Calculated properties

Q: What does r²SCAN give for Sr6Nb2O11 [P1]?
A: The largest linear electro-optic coefficient is 1.21 pm/V, the maximum electro-optic figure of merit n³r is 8.88 pm/V and the largest electro-optic n³r normalised to the permittivity along the field is 0.50 pm/V.